| crystal | symmetry | case | functional | DOS within ~0.4 eV of EF [states/eV per atom] |
|---|---|---|---|---|
| CaCu6Al6 | C2/m | neutral Va_Al center (site 3 of 3), calculated in a cell of 26 atoms | HSEsol | 0.285 |